First-principles data

| crystal | symmetry | system | functional | result | lab value |
|---|---|---|---|---|---|
| moly disulfide (MoS2) | - | isolated sheet, ε = +3% along the shortest lattice translation, zero transverse strain | PET-OMAD-S (machine-learned potential) | softest optical mode frequency at q = 0 (negative if unstable) 259.3 cm⁻¹ | - |
| YGaAlN3 | P3m1 | - | r²SCAN | softest optical mode frequency at q = 0 (negative if unstable) 91.48 cm⁻¹; mean high-frequency relative permittivity 7.385 | - |
| Ga3P2As | P3m1 | +2.25% uniaxial strain along [0001], other dimensions held | GFN1-xTB (tight binding) | softest optical mode frequency at q = 0 (negative if unstable) 55.42 cm⁻¹ | - |
| thallium bismuth diselenide (TlBiSe2) | #166 | - | r²SCAN | softest optical mode frequency at q = 0 (negative if unstable) 40.42 cm⁻¹ | - |
| titanium(IV) oxide (TiO2) | #141 | using the HfO2 cell parameters | PBE | softest optical mode frequency at q = 0 (negative if unstable) -296.2 cm⁻¹; mean high-frequency relative permittivity 7.204; polarization-averaged long-wavelength refractive index 2.684 | unstrained TiO2 (anatase, I41/amd): refractive index 2.554 (at 589 nm); unstrained TiO2 (rutile, P42/mnm): electronic permittivity 7.37 (weighted mean over directions) |
| AlTaO4 | Cmmm | - | PBEsol | softest optical mode frequency at q = 0 (negative if unstable) 111.8 cm⁻¹ | - |
| NbTaCs2O6 | #123 | - | MACE-MPA-0+D3(BJ) (machine-learned potential) | softest optical mode frequency at q = 0 (negative if unstable) -315.7 cm⁻¹ | - |
| zinc blende aluminium antimonide | - | uniaxially strained by -1.6% along [110] | r²SCAN | softest optical mode frequency at q = 0 (negative if unstable) 314.6 cm⁻¹; mean high-frequency relative permittivity 10.17 | unstrained AlSb (F-43m): electronic permittivity 10.2 (optical dielectric constant) |
| ZnBeO2 | #156 | uniaxially strained by -1.5% along [1-100] | PBE | softest optical mode frequency at q = 0 (negative if unstable) 176.2 cm⁻¹; mean high-frequency relative permittivity 3.859 | - |
| hexagonal titanium diboride | - | +3.38% shear, axes [0001] and [1-100] | PBE | softest optical mode frequency at q = 0 (negative if unstable) 478.5 cm⁻¹ | - |
| In2Cu2S3Se | #5 | uniaxially strained by +1% along [010] | PET-OMAD-S+D3(BJ) (machine-learned potential) | softest optical mode frequency at q = 0 (negative if unstable) 57.51 cm⁻¹ | - |
| CuPt-ordered In2PAs | - | - | PBE+D3 | softest optical mode frequency at q = 0 (negative if unstable) 44.76 cm⁻¹ | - |
| VCuKN2 | #115 | - | SevenNet-0 (machine-learned potential) | softest optical mode frequency at q = 0 (negative if unstable) -166.9 cm⁻¹ | - |
| TiMoN2 | P63/mmc | - | PET-OMat-S (machine-learned potential) | softest optical mode frequency at q = 0 (negative if unstable) 121.1 cm⁻¹ | - |
| ZrHf3Si4 | Pmm2 | - | PET-OMat-S (machine-learned potential) | softest optical mode frequency at q = 0 (negative if unstable) -96.64 cm⁻¹ | - |
| cadmium dichloride (CdCl2) | #166 | +2% uniaxial deformation along [11-20], cell otherwise fixed | PBE+D3(BJ) | softest optical mode frequency at q = 0 (negative if unstable) 122.8 cm⁻¹; mean high-frequency relative permittivity 3.434; polarization-averaged long-wavelength refractive index 1.853 | unstrained CdCl2 (R-3m): refractive index 1.85 (at 589 nm, middle principal value) |
| PtAu | P4/mmm | +1% biaxial strain in the (110) plane | PBEsol | softest optical mode frequency at q = 0 (negative if unstable) 97.53 cm⁻¹ | - |
| rutile tin(IV) oxide | - | +2% biaxial strain parallel to (110) | r²SCAN | softest optical mode frequency at q = 0 (negative if unstable) 138.3 cm⁻¹ | - |
| LiAlS2 | P3m1 | -3% biaxial strain in the (0001) plane | PET-OMat-S (machine-learned potential) | softest optical mode frequency at q = 0 (negative if unstable) 20.70 cm⁻¹ | - |
| MoZrN2 | #123 | - | PET-OMAD-S (machine-learned potential) | softest optical mode frequency at q = 0 (negative if unstable) -140.2 cm⁻¹ | - |
| Al4P3N | #215 | - | LDA | softest optical mode frequency at q = 0 (negative if unstable) 148.5 cm⁻¹ | - |
| MgCa3LiB3N6 | #166 | +3.6% biaxial strain parallel to (0001) | r²SCAN | softest optical mode frequency at q = 0 (negative if unstable) 90.37 cm⁻¹; mean high-frequency relative permittivity 4.100; polarization-averaged long-wavelength refractive index 2.025; birefringence Δn (ne − no) -0.033 | - |
| CaF2-type cobalt disilicide | - | uniaxially strained by +0.5% along [111] | r²SCAN | softest optical mode frequency at q = 0 (negative if unstable) 336.7 cm⁻¹ | - |
| TiW | Cmmm | +3.6% uniaxial strain along [001] | PET-MAD-S 1.6 (machine-learned potential) | softest optical mode frequency at q = 0 (negative if unstable) 132.4 cm⁻¹ | - |